Calculated properties

zinc-blende cadmium sulfide (space group F-43m) was studied in derived from HSE06 and from an estimate of the branch point (r2SCAN), where its shifted BPE referenced to the top of the valence band equals 1.788 eV.